Calculated properties

r2SCAN+rVV10 gives Sr-doped m-ZrO2 (P21/c), 3.12 cat% Sr, with 1.56% compensating O vacancies (on a (001) polar-phase template at +1% epitaxial strain, in its own energetically favored orientation, one Zr31SrO63 quasirandom configuration) an average transverse effective charge Z*_T of Sr of 2.67 e, an average transverse effective charge Z*_T of Zr of 5.27 e and an average transverse effective charge Z*_T of O of -2.63 e.